Simulation summary

Compound; Space group; System; Method; Remark; Result
Ga3HfNiZr; #160; -; r2SCAN meta-GGA; -; volume per atom 15.9 Å3/atom
F6InLa; #225; -; PET-MAD-S 1.6 (machine-learned potential); -; incompressibility 74 GPa
Cu2CdSnS2Se2; C2; +1.5% biaxial strain in the (001) plane; r2SCAN+rVV10; doubtful: the gap is so narrow that the bands may be crossed or inverted; calculated band gap E_g 0.04 eV
Cs2Cd2SSe2; C2/m; -; r2SCAN meta-GGA; without LO-TO splitting; highest Γ-point phonon frequency 334 1/cm
C3Ca3Se; #187; -1% biaxial strain parallel to (0001); r2SCAN meta-GGA; -; "strain energy E_s 2.231 meV/atom; half-trace of the in-plane stress tensor (compression negative) -1.802 GPa"
HfZr3C4; Cmmm; -; r2SCAN meta-GGA; -; room-temperature resistivity 17.4 μΩ·cm
In3LaPt; #107; under biaxial strain of +2% in the (001) plane, other dimensions fixed; DFT-LDA; -; mean density of states in a window of roughly ±0.2 eV centred on E_F 0.519 states/eV per atom
Ba2GaO6Ta; #123; -; DFT-LDA; doubtful: it includes the strain energy of another functional's geometry; ΔE_f -3.09 eV/atom
Ta3V; #123; -; HSE06 hybrid DFT; -; "mean density of states in a window of roughly ±0.2 eV centred on E_F 1.226 states/eV per atom; mean Fermi velocity ⟨v_F⟩ 5.368 10⁵ m/s"
Cu2ZnCl4; I-42m; -; HISS+SOC; -; incompressibility 21 GPa
Ti2V3Cr; R-3m; -; HSE06 hybrid DFT; -; ΔE_f 0.18 eV/atom
GaAl3N3P; Amm2; at 3 GPa; DFT-LDA; -; volume per atom 12.2 Å3/atom